DFT results

We ran r2SCAN+SOC on Rb2NaGaI4 in P2/m (under 4 GPa) and found that its average volume per atom is 35 Å³/atom.
We ran r2SCAN+rVV10 on InAl2P3 in Immm and found that its electronic DOS in a window of about ±0.2 eV centered on the Fermi energy is 0.392 states/eV per atom.
We ran r²SCAN on Cd2SO in P-4m2 (remark: doubtful: two programs disagree under PBEsol) and found that its mean κ_lat (T = 300 K) is 7.444 W/mK, its 300 K lattice thermal conductivity (LTC) transverse to the c axis is 8.809 W/mK, its κL along the c axis at 300 K is 4.715 W/mK and its orientation-averaged phonon thermal conductivity at 300 K for isotopically pure material is 7.627 W/mK.
We ran GGA-PBEsol on ScCoC2 in P4/nmm and found that its phonon-limited in-plane resistivity ρab at 300 K is 16.44 μΩ cm, its ρc (phonon-limited, 300 K) is 8.454 μΩ cm, its electron-phonon coupling strength λ is 0.111 and its electronic mean free path at T = 300 K is 25.40 nm.
We ran r²SCAN on BSiSbN4 in R3 and found that its electron effective mass is 0.63 m_0.
We ran GGA-PBEsol on SrO3 in Aea2 and found that its ΔHf is -1.5 eV atom⁻¹.
When ScAg2Si2 in I4/mmm is calculated with HSE, the incompressibility is 107 GPa.
We ran HSE on PtPb2 in Fm-3m and found that its average volume per atom is 25 Å³/atom.
We ran GGA-PBEsol on Fe5Ga in Cmmm ((001) plane strained biaxially by +1.6%) and found that its magnetization M is 1.8 μB per atom.
When KC2O2 in C2/m is calculated with LDA, the average electronic part of the relative permittivity is 2.537 and the long-wavelength refractive index n∞ averaged over polarisation directions is 1.593.
We ran PBEsol+SOC on Hf2VPd2 in I4/mmm (remark: doubtful: the run may have ended in a false, metastable or unconverged electronic or spin state) and found that its electronic DOS in a window of about ±0.4 eV centered on the Fermi energy is 1.232 states/eV per atom and its max. atomic spin moment ms is 0.001 Bohr magnetons.
We ran MS0 on Co4Ni in Immm (+2.4% equibiaxial strain in (100), other strain components zero) and found that its magnetization M is 1.6 μB per atom.